Computed values

Q: What does r2SCAN meta-GGA give for Zr<sub>3</sub>Rh<sub>9</sub>Sn<sub>3</sub>Si<sub>2</sub> (zirconium rhodium tin silicide) (space group P-62m)?
A: The Fermi-level DOS projected onto Zr 4d orbitals (per eV per Zr atom) is 0.41, the Fermi-level DOS projected onto Rh 4d orbitals (per eV per Rh atom) is 0.37, the Fermi-level DOS projected onto Sn 5s orbitals (per eV per Sn atom) is 0.065, the Fermi-level DOS projected onto Sn 5p orbitals (per eV per Sn atom) is 0.21 and the Fermi-level DOS projected onto Si 3p orbitals (per eV per Si atom) is 0.16.

Task: estimate the r2SCAN meta-GGA result for Ag3Ga5 (space group Imm2).
Answer: Fermi-level DOS projected onto Ag 4d orbitals (per eV per Ag atom) 0.056, Fermi-level DOS projected onto Ga 4s orbitals (per eV per Ga atom) 0.11 and Fermi-level DOS projected onto Ga 4p orbitals (per eV per Ga atom) 0.30

Task: estimate the r²SCAN+rVV10 result for KAgPaSe4 (space group P21/m).
Answer: Fermi-level DOS projected onto Ag 4d orbitals (per eV per Ag atom) 0.022, Fermi-level DOS projected onto Pa 6d orbitals (per eV per Pa atom) 0.036, Fermi-level DOS projected onto Pa 5f orbitals (per eV per Pa atom) 0.47 and Fermi-level DOS projected onto Se 4p orbitals (per eV per Se atom) 0.075

Q: What does r2SCAN meta-GGA give for Ru2ZnP (space group Cmcm)?
A: The Fermi-level DOS projected onto Ru 4d orbitals (per eV per Ru atom) is 0.75, the Fermi-level DOS projected onto Zn 3d orbitals (per eV per Zn atom) is 0.016 and the Fermi-level DOS projected onto P 3p orbitals (per eV per P atom) is 0.092.

Task: estimate the r2SCAN meta-GGA result for the La-Co-Au compound La<sub>8</sub>CoAu<sub>2</sub> (space group C2/m).
Answer: Fermi-level DOS projected onto La 5d orbitals (per eV per La atom) 0.87, Fermi-level DOS projected onto La 4f orbitals (per eV per La atom) 0.11, Fermi-level DOS projected onto Co 3d orbitals (per eV per Co atom) 0.39 and Fermi-level DOS projected onto Au 5d orbitals (per eV per Au atom) 0.064

Task: estimate the r2SCAN meta-GGA result for AgZn4Ga (space group F-43m).
Answer: Fermi-level DOS projected onto Ag 4d orbitals (per eV per Ag atom) 0.049, Fermi-level DOS projected onto Zn 3d orbitals (per eV per Zn atom) 0.007, Fermi-level DOS projected onto Ga 4s orbitals (per eV per Ga atom) 0.11 and Fermi-level DOS projected onto Ga 4p orbitals (per eV per Ga atom) 0.29

Task: estimate the r²SCAN+rVV10 result for Ba<sub>2</sub>NiBiN (barium nickel bismuth nitride) (space group P4/mmm).
Answer: Fermi-level DOS projected onto Ba 5d orbitals (per eV per Ba atom) 0.16, Fermi-level DOS projected onto Ni 3d orbitals (per eV per Ni atom) 0.61, Fermi-level DOS projected onto Bi 6s orbitals (per eV per Bi atom) 0.011, Fermi-level DOS projected onto Bi 6p orbitals (per eV per Bi atom) 0.25 and Fermi-level DOS projected onto N 2p orbitals (per eV per N atom) 0.37

Q: What does r2SCAN meta-GGA give for the Ti-Cr-Ga compound Ti<sub>4</sub>CrGa<sub>3</sub> (space group I4/mmm)?
A: The Fermi-level DOS projected onto Ti 3d orbitals (per eV per Ti atom) is 1.02, the Fermi-level DOS projected onto Cr 3d orbitals (per eV per Cr atom) is 0.38, the Fermi-level DOS projected onto Ga 4s orbitals (per eV per Ga atom) is 0.005 and the Fermi-level DOS projected onto Ga 4p orbitals (per eV per Ga atom) is 0.082.

Q: What does r2SCAN meta-GGA give for VCr2PtN (space group P4/mmm)?
A: The Fermi-level DOS projected onto V 3d orbitals (per eV per V atom) is 1.28, the Fermi-level DOS projected onto Cr 3d orbitals (per eV per Cr atom) is 0.50, the Fermi-level DOS projected onto Pt 5d orbitals (per eV per Pt atom) is 0.22 and the Fermi-level DOS projected onto N 2p orbitals (per eV per N atom) is 0.13.

Q: What does r2SCAN meta-GGA give for the Y-Pd-Au compound Y<sub>2</sub>Pd<sub>3</sub>Au<sub>3</sub> (space group R32)?
A: The Fermi-level DOS projected onto Y 4d orbitals (per eV per Y atom) is 0.88, the Fermi-level DOS projected onto Pd 4d orbitals (per eV per Pd atom) is 0.19 and the Fermi-level DOS projected onto Au 5d orbitals (per eV per Au atom) is 0.065.

Q: What does r2SCAN meta-GGA give for the La-Rh-Al compound La<sub>3</sub>Rh<sub>2</sub>Al<sub>4</sub> (space group C2/m)?
A: The Fermi-level DOS projected onto La 5d orbitals (per eV per La atom) is 0.97, the Fermi-level DOS projected onto La 4f orbitals (per eV per La atom) is 0.081, the Fermi-level DOS projected onto Rh 4d orbitals (per eV per Rh atom) is 0.38 and the Fermi-level DOS projected onto Al 3p orbitals (per eV per Al atom) is 0.37.

Q: What does r2SCAN meta-GGA give for Hf<sub>2</sub>InC MAX phase (space group P6<sub>3</sub>/mmc)?
A: The Fermi-level DOS projected onto Hf 5d orbitals (per eV per Hf atom) is 0.37, the Fermi-level DOS projected onto In 5s orbitals (per eV per In atom) is 0.029, the Fermi-level DOS projected onto In 5p orbitals (per eV per In atom) is 0.10 and the Fermi-level DOS projected onto C 2p orbitals (per eV per C atom) is 0.028.